Simulation summary

rhombohedral Pb<sub>5</sub>Hf<sub>3</sub>Ti<sub>2</sub>O<sub>15</sub> (space group R3m), 5 GPa | HSE06 | dilatation ΔV/V: -3.242 %
trigonal Mo<sub>2</sub>Ru<sub>3</sub> (space group P3m1), 12 GPa | r2SCAN | dilatation ΔV/V: -3.630 %
tetragonal Fe<sub>4</sub>Pt<sub>6</sub>CoNi (space group P4/mmm), 4 GPa | PBEsol | dilatation ΔV/V: -1.387 %
tetragonal Pr<sub>2</sub>Zr<sub>2</sub>O<sub>5</sub>S<sub>2</sub> (space group I4/mmm), 7.5 GPa | PBEsol | dilatation ΔV/V: -5.118 %